{"compound": "P segregated at the Σ9 (114)[1-10] symmetric tilt grain boundary in fcc Rh", "system": "solute on the Rh site 1.4 Å away from the interface plane, boundary area of 1.23 nm² per solute atom", "method": "r²SCAN", "remark": "this method missed its lab check", "segregation energy from substitutional solution in bulk rhodium (negative when the solute is bound) [eV]": -0.80}
{"compound": "gaseous WH2F3", "system": "name: trifluorodihydridotungsten", "method": "B2GP-PLYP-D3(BJ)//ωB97X-D3(BJ)", "remark": "not checked against measurements", "vertical ionisation energy (VIE) [eV]": 8.89, "IP_ad [eV]": 8.55, "VEA [eV]": 0.80}
{"compound": "freestanding MgO thin film with (100) surfaces and 8 cation layers derived from the Fm-3m rocksalt structure", "system": "2×2 cell, with 1 × (O replaced by 2 F) on each face per 35 Å² cell", "method": "r2SCAN+rVV10", "remark": "not checked against measurements", "separation of cation layers 1 and 2 (layer 1 outermost, mean of the two faces) [angstrom]": 2.208, "separation of cation layers 2 and 3 (layer 1 outermost, mean of the two faces) [angstrom]": 2.092, "separation of cation layers 3 and 4 (layer 1 outermost, mean of the two faces) [angstrom]": 2.099, "separation of cation layers 4 and 5 (layer 1 outermost, mean of the two faces) [angstrom]": 2.096}
{"compound": "amorphous In-Ga-Zn oxide (In:Ga:Zn = 2:3:1)", "system": "Zn atom (neighbours O at 1.85, 1.96 and 2.06 Å; nearest metal Zn at 2.57 Å; 1.89 Å from the defect) with the most spin in its sphere at an O vacancy (charge +1; the missing O was bonded to 1 In, 1 Ga and 2 Zn; nearest metals Zn at 1.9 Å, Zn at 1.9 Å, Ga at 2.0 Å, In at 2.4 Å and In at 3.3 Å)", "method": "HSE06 on r2SCAN geometries", "remark": "not checked against measurements; a learned potential made the glass; the structure isn't a minimum in HSE06; the isotropic part lacks core polarization; this form is never the stable one in HSE06", "⁶⁷Zn isotropic hf coupling [MHz]": 273, "⁶⁷Zn hyperfine principal value (smallest in magnitude) [MHz]": 260, "principal value of A(⁶⁷Zn) with the second-largest magnitude [MHz]": 263, "largest-magnitude ⁶⁷Zn A-tensor principal component [MHz]": 297}
{"compound": "TiSi2", "space_group": "Cmcm", "system": "N(i) center", "method": "RPBE + defect scattering theory", "remark": "not checked against measurements; another form has nearly the same energy", "isotropic average of the dilute-limit defect resistivity per at.% [μΩ cm per at.%]": 40.7}
{"compound": "bare Co(0001)", "system": "MoO2Cl2 adsorbed on a full inhibitor layer of 3-hexyne (bound by hexyne → C6H9* + ½ H2; 3.4 per nm²), less one molecule per cell,, 1.47 nm² cell", "method": "transition-state theory on rev-vdW-DF2//r2SCAN+rVV10", "remark": "not checked against measurements; the reference layer relaxed to a lower form; with estimated vibrations", "Arrhenius activation energy of molecular desorption at 400 °C [eV]": 2.19, "250 °C rate constant for desorption as the intact molecule, as log10(k/s⁻¹)": -3.9, "400 °C rate constant for desorption as the intact molecule, as log10(k/s⁻¹)": 0.8, "550 °C rate constant for desorption as the intact molecule, as log10(k/s⁻¹)": 3.8}
{"compound": "SiF2N(CH3)2* decomposition to N(CH3)2* + SiF2* on an Si-terminated IrSi(011) slab with axes labelled so that b < a < c", "method": "harmonic transition-state theory on optB88-vdW//rev-vdW-DF2", "remark": "the same calculation in rev-vdW-DF2 missed its lab check on barriers", "log10(k_1/s⁻¹), forward step, T = 200 °C": 7.8, "log10(k_1/s⁻¹), forward step, T = 300 °C": 8.8, "log10(k_1/s⁻¹), forward step, T = 400 °C": 9.5, "log₁₀(k_−1/s⁻¹), reverse step, per site with θ = 1 for each reacting adsorbate, T = 300 °C": 10.1}
{"compound": "decomposition of adsorbed Ta(CH3O)3(NH3) to adsorbed Ta(CH3O)3(NH2) and adsorbed H on the nitrogen-terminated (10-11) face of ε-TaN", "method": "r2SCAN+rVV10//rev-vdW-DF2", "remark": "the same calculation in rev-vdW-DF2 missed its lab check", "transition-state energy relative to the adsorbed reactant [eV]": 0.47}
{"compound": "Ta2Se8I", "space_group": "I422", "system": "structure optimized with r2SCAN", "method": "PBEsol + Boltzmann transport with a constant relaxation time", "remark": "the same calculation in r2SCAN missed its lab check on Hall coefficients for a constant mean free path; without dispersion, so weakly bound layers or chains may lie too far apart; the mean Hall coefficient's sign depends on the scattering that is assumed; may not be converged; so anisotropic that a polycrystal's value can lie far from the mean; numerically unsure, as it hardly conducts in one direction", "ordinary low-field Hall coefficient R_H for B ∥ a at 295 K (negative for electrons) [×10⁻¹⁰ m³/C]": 37.6, "normal Hall coefficient at 295 K in a weak magnetic field parallel to c (negative for n-type conduction) [×10⁻¹⁰ m³/C]": -172, "direction-averaged ordinary low-field Hall coefficient R_H at 295 K (negative for electrons) [×10⁻¹⁰ m³/C]": -32.4}
{"compound": "F in an interstitial site at the commensurate Al3Sc(111)/low-quartz SiO2(0001) interface with O termination on the SiO2 side", "system": "most stable interstitial site, one solute atom per 0.87 nm², matched at 3:4 surface cells, rotated by 30°, SiO2 strained by 1.7% and 1.7%", "method": "r²SCAN", "remark": "not checked against measurements; an idealized interface, with no sites tried inside the SiO2; the partner has distorted; a lower structure may exist", "interstitial segregation energy with respect to bulk Al3Sc (negative if segregation is exothermic) [eV]": -3.63}
{"compound": "second transition state in the aqueous cleavage of the Si-C bond of Si(OH)3-CH2SiH3 (a cluster model of SiC or SiCO) by OH⁻", "system": "1 further explicit water, etchant at 1 mol/L, associative path; at this point: Si-C breaks and H transfer", "method": "B3LYP-D4/C-PCM", "Si–C(leaving group) distance [angstrom]": 2.820, "magnitude of the imaginary frequency ν‡ [cm^-1]": 228}
{"compound": "gas-phase dissociative ionization e⁻ + Zn(OSiMe3)2 → Zn(OSiMe3) + OSiMe3⁺ (rearranged) + 2 e⁻", "method": "r2SCAN-D4//ωB97X-D3(BJ)", "remark": "not checked against measurements", "thermodynamic threshold (T = 0 K) [eV]": 10.39}
{"compound": "Si3N4 in the amorphous state", "system": "reaction Si-N + HF → Si-F + H-N of one molecule with one Si-N bond, for one representative 1.75 Å Si–N bond, attacked Si coordinated by 4 N, leaving N by 3 Si, at 113° and 123° to the breaking bond", "method": "PBE0-D3(BJ) on r2SCAN+rVV10 geometries", "remark": "a learned potential made the glass", "calculated HOMO–LUMO gap at Γ of the initial molecule-free cell [eV]": 5.17}
{"compound": "unsupported (111) nanosheet comprising 5 cationic layers of orthorhombic Pbcn-Hf0.5Zr0.5O2", "system": "+1.5% equibiaxial strain, adsorbate-free, plane-by-plane Hf/Zr alternation, hkl relative to a 4.9 × 5.7 × 5.2 Å cell", "method": "r2SCAN+rVV10", "remark": "not checked against measurements", "mean cation–O bond length for 2-coordinate O on the lower-vacuum-level side [angstrom]": 1.98, "average Bader charge of O bonded to 2 cations at the surface with the lower vacuum level [e]": -1.26, "mean cation–O bond length for 3-coordinate O on the lower-vacuum-level side [angstrom]": 2.15, "average Bader charge of O bonded to 3 cations at the surface with the lower vacuum level [e]": -1.36}
{"compound": "hydroxylated rutile SnO2(110), with 4.7 terminal OH and 4.7 bridging OH per nm², after replacing 4.7 OH per nm² by Cl", "system": "periodic surface cell, 1.29 nm² in area", "method": "r2SCAN+rVV10", "remark": "from a provisional projection; sensitive to the slab's thickness", "arithmetic mean of the Cl-Sn ICOHP over added Cl atoms bonded to 1 Sn [eV]": -5.15, "mean Cl-Sn bond order (ICOBI) for added Cl bonded to 1 Sn": 0.68}
{"compound": "substrate-free ZrO2 film with a thickness of 8 cation layers, cut parallel to the (011) plane of the polar Pca21 crystal", "system": "polar c axis, +1.5% in-plane biaxial strain, 1 OH⁻ on the P+ face and 1 H⁺ on the P− face per 39 Å²", "method": "r2SCAN on r2SCAN+rVV10 geometries", "remark": "not checked against measurements", "E_surf (mean of both faces, relative to the equally strained crystal and free H2O at 0 K) [J m⁻²]": 1.14, "energy relative to the bulk monoclinic (P21/c) phase without strain and free H2O at 0 K [meV per cation]": 407.6, "E_rel of the parent bulk at equal strain (ref. unstrained bulk m-phase, P21/c) [meV per cation]": 60.4}
{"compound": "Ti5Si3", "space_group": "P6_3/mcm", "system": "(10-10) face, outer planes as cut: Ti2/Ti2/Si2/Si2 at depths of 0.0/0.5/0.9/2.3 Å", "method": "optB88-vdW//rev-vdW-DF2", "remark": "not checked against measurements", "E_surf (at mid-range chemical potentials) [J m⁻²]": 2.49}
{"compound": "the reaction NH3* + F* → NH2* + HF* on Si-terminated tetragonal MoSi2(112)", "method": "RPBE//rev-vdW-DF2", "remark": "not checked against measurements", "ΔE_rxn (species adsorbed separately) [eV]": 1.33}
{"compound": "SiO2 (amorphous, Si-CH3 coverage 4.1 nm⁻²)", "system": "N atom (in a molecule with no bond to the surface; bonded to H, C and N; donating an H bond to O) of intact adsorbed 1,2,4-triazole, adsorbate coverage of 0.69 per nm²", "method": "r2SCAN ΔSCF on r2SCAN+rVV10 geometries", "remark": "its lab check passed, but had no case like this; one small patch, and a learned potential made the glass", "N 1s binding energy (referenced to the vacuum level of the adsorbate-free surface, calibrated to one measured line) [eV]": 405.75}
{"compound": "InGaZnO4 in the amorphous state", "system": "mean spectrum of 8 random O atoms, pristine structure from quench run 2, 1 eV line broadening, absolute energy scale set by the measured peak of ZnO", "method": "r2SCAN with half a core hole", "remark": "not checked against measurements; a learned potential made the glass", "X-ray absorption cross-section σ at O K-edge peak 1 of 2 [Mb]": 0.91, "peak absorption cross section at the oxygen K edge (2nd peak out of 2) [Mb]": 0.98}
{"compound": "Cu", "space_group": "Fm-3m", "system": "Al_Cu–Cl_Cu defect pair, 108-site supercell, 2.94 Å apart, on lattice sites 2.53 Å apart, sharing no host neighbours", "method": "RPBE on rescaled r2SCAN geometries", "remark": "the same calculation in r2SCAN missed its lab check on indium's pairs in Cu and Ag", "binding energy (positive for attraction) [eV]": -0.078}
{"compound": "amorphous In-Ga-Zn-O (In:Ga:Zn = 10:1:1)", "system": "O atom (bonded to 2 In and 1 Ga; 2.28 Å from the defect) at interstitial H (charge +1; as a hydroxyl; nearest metals In at 2.5 Å, In at 2.7 Å, Ga at 2.7 Å, In at 2.8 Å and In at 2.9 Å)", "method": "r²SCAN", "remark": "not checked against measurements; a learned potential made the glass; includes a lasting rearrangement of the glass; without the cell's charged background, about 0.2 eV higher per unit of positive charge; with the core hole its sign may differ", "initial-state oxygen 1s core-electron binding energy minus its mean value in the film without defects [eV]": -0.10, "defect-induced initial-state shift in the O 1s binding energy of the same atom [eV]": 0.39}
{"compound": "clean W(110) surface", "system": "tetrakis(dimethylamido)molybdenum adsorbed on a full inhibitor layer of acetic acid (bound by AcOH → C2H3O2* + ½ H2; 7.4 per nm²), 1.48 nm² of surface per supercell", "method": "optB88-vdW//r2SCAN+rVV10", "remark": "not checked against measurements", "E_ads of the molecule (negative = bound) [eV]": -0.72}
{"compound": "tetragonal P4mm BaTiO3(001) ferroelectric capacitor with Cr(001) electrodes under short-circuit boundary conditions", "system": "16 cation planes thick, ending in TiO2 below and BaO above, bcc Cr strained to fit the film, single domain, polarized away from the top interface, reached by spontaneous reversal from the opposite polarity", "method": "PBEsol with a finer k-mesh on r2SCAN+rVV10 geometries", "remark": "the same calculation in HSE06 missed its lab check; carriers spilled into the film in r2SCAN+rVV10, so barriers and fields reflect a pinned band edge, not the interface", "E_C − E_F at the interface that the polarisation points away from [eV]": -0.51, "n-type Schottky barrier with polarisation pointing towards the interface [eV]": 0.10, "Φ_p (P pointing away from the interface) [eV]": 2.35, "hole barrier height for polarization directed toward the interface [eV]": 1.74}
{"compound": "PdSn4", "space_group": "Ccce", "system": "r²SCAN geometry, c < a < b setting", "method": "HSE06", "ballistic conductance per unit area across the (111) plane [×10¹⁵ S/m²]": 0.398}
{"compound": "initially bare TiN(100), after replacing 1.4 N per nm² by O", "system": "0.71 nm² cell", "method": "RPBE//r2SCAN+rVV10", "electronic work function [eV]": 2.54, "Δφ vs. the unmodified surface [eV]": -0.09}
{"compound": "two-atom system of uncharged Sn and Re in free space", "system": "in the lowest electronic state located", "method": "scalar-relativistic r2SCAN", "highest occupied orbital eigenvalue ε_H at 0.9 Å [eV]": -5.60, "highest occupied orbital eigenvalue ε_H at 1 Å [eV]": -5.56, "highest occupied orbital eigenvalue ε_H at 1.1 Å [eV]": -5.37, "highest occupied orbital eigenvalue ε_H at 1.2 Å [eV]": -5.19, "highest occupied orbital eigenvalue ε_H at 1.3 Å [eV]": -4.95, "highest occupied orbital eigenvalue ε_H at 1.4 Å [eV]": -4.71}
{"compound": "an O vacancy near the interface of SiO2 on Si3N4", "system": "4.0 Å into the amorphous SiO2 from interface 1, at a site bonded to 2 Si", "method": "HSE06", "remark": "one site in one model; shallow levels aren't counted", "stable charge state q for any E_F in the a-Si3N4 gap [e]": 0.00}
{"compound": "breakdown of CCHCHCCC already adsorbed on ruthenium (10-11) into CCHCHCC* and adsorbed C", "method": "rev-vdW-DF2", "remark": "this method missed its lab check", "transition-state energy relative to the adsorbed reactant [eV]": 1.19}
{"compound": "the aqueous conversion of [WO2(C4H3O6)(OH)(H2O)]²⁻ (octahedral, singlet, ligand bound by 1 alcohol O and 1 carboxyl O, protonated at alcohol O) to [WO2(C4H3O6)(OH)]²⁻ (octahedral, singlet, ligand bound by 1 alcohol O and 2 carboxyl O, protonated at alcohol O)", "system": "balanced by liquid water; ligand, in any protonation state: L-tartrate", "method": "ωB97M-V/SMD//B3LYP-D4 with 12 explicit outer waters and a learned potential's vibrations", "remark": "not checked against measurements; unsure by about 10 kJ/mol", "ΔG°(25 °C) [kJ/mol]": 11.0}
{"compound": "gas-phase reaction e + ScFCl2 → ScFCl + Cl⁺ + 2e", "method": "CCSD(T)//ωB97X-D3(BJ)", "remark": "not checked against measurements", "thermodynamic threshold (T = 0 K) [eV]": 18.23}
{"compound": "Al0.67Sc0.33N (wurtzite), Ga content 8.33% of cation sites", "system": "(0001) growth plane, +1% biaxial strain, one quasi-random Al28Sc16Ga4N48 simulation cell, free of domain walls", "method": "r²SCAN", "remark": "not checked against measurements", "elastic constant C11 [GPa]": 299, "elastic constant C12 [GPa]": 141, "elastic constant C13 [GPa]": 128, "elastic constant C33 [GPa]": 191, "elastic constant C44 [GPa]": 106}